Calculated properties

Within HSE06 on r²SCAN+rVV10 geometries, a (110) rs-MgO/rs-BeO SL (2/1 cation-layer stacking, stress-free) (remark: not checked against measurements) is found to have an energy with respect to 0.667 rock-salt MgO + 0.333 wurtzite BeO of 301.6 meV per formula unit.